Simulation summary

monoclinic V$_2$RuPt$_2$ (space group C2/m) by r2SCAN meta-GGA → highest spin moment in any atom-centred sphere 1.12 μB